First-principles data

formula & symmetry & method & remark & ΔH$_f$ [eV per atom] \\
\hline
LiAu4 & Immm & MS0 & doubtful: it includes the strain energy of another functional's geometry & -0.27 \\
Nb2PtPd3 & Pmm2 & r²SCAN & - & -0.54 \\
Zr3Pd2Ni2P4 & Pm & SCAN+rVV10 & doubtful: it includes the strain energy of another functional's geometry & -1.10 \\
orthorhombic Ba$_3$SrAu$_2$O & Cmme, no. 67 & optB88-vdW & doubtful: it includes the strain energy of another functional's geometry & -1.34 \\
monoclinic Y$_6$Te$_2$S & C2/m, no. 12 & PBEsol & doubtful: the cell's symmetry or starting geometry may have kept it from a lower structure & -0.99 \\
cubic KMnC$_3$N$_3$ & Fm$\bar{3}$m, no. 225 & PBEsol & - & -0.15 \\
rhombohedral CoIrGeSi$_3$ & R3m, no. 160 & RPA@r2SCAN & - & -0.26 \\
Pb6SnSSe6 & R3m & LDA & doubtful: it includes the strain energy of another functional's geometry & -0.50 \\
tetragonal Mo$_3$Cr$_2$ & P4/mmm, no. 123 & PBEsol & - & 0.07 \\
GaSb3S2Se2Te2 & Cm & r2SCAN+D3(BJ) & - & -0.29 \\
IrAg2CuAl4 & P3m1 & vdW-DF & doubtful: it includes the strain energy of another functional's geometry & -0.22 \\
TaWIrNi5 & Amm2 & OFR2 & doubtful: it includes the strain energy of another functional's geometry & -0.27 \\
tetragonal CoCuIn & I4mm, no. 107 & PBEsol & - & 0.19 \\
tetragonal CaLaSeS & P4mm, no. 99 & SevenNet-0 (machine-learned potential) & - & -2.03 \\
cubic RuCuZn$_2$ & Fm$\bar{3}$m, no. 225 & LDA & doubtful: it includes the strain energy of another functional's geometry & -0.08 \\
MoSnSe4 & Imm2 & rev-vdW-DF2 & - & -0.22 \\
orthorhombic HfNbLiCuSn$_4$ & Pmm2, no. 25 & PBEsol & - & -0.23 \\
orthorhombic TiNbMo$_{14}$ & Cmmm, no. 65 & PET-MAD-S 1.6 (machine-learned potential) & - & -0.06 \\
orthorhombic YRuAu & Imma, no. 74 & r²SCAN & - & -0.47 \\
triclinic BaAg$_2$HfTeS$_2$Se & P1, no. 1 & LDA & doubtful: it includes the strain energy of another functional's geometry & -1.05 \\
monoclinic AuBiO$_2$ & P2$_1$/m, no. 11 & rev-vdW-DF2 & - & -0.88 \\
tetragonal Y$_4$CGa$_2$ & I4/mmm, no. 139 & HSE06 & doubtful: it includes the strain energy of another functional's geometry & -0.57 \\
orthorhombic Ba$_2$RuPdZn & Imm2, no. 44 & PBEsol & - & -0.10 \\
YCuGeS3 & P21/m & SG4 & - & -0.98 \\